Simulation summary

formula  space group  theory  pressure coefficient of the band gap dE_g/dP [meV/GPa]  calculated ∂E_g/∂(ln V) [eV]  calculated direct-gap volume deformation potential a_V [eV]  d ln M/d ln V  hydrostatic bulk modulus [GPa]
CCuO5Sr2  #121  r2SCAN meta-GGA  1.5  -0.14  1.70  0.17  94.8
Ca2InIrO6  #14  r2SCAN meta-GGA  -7.2  1.17  1.12  0.22  161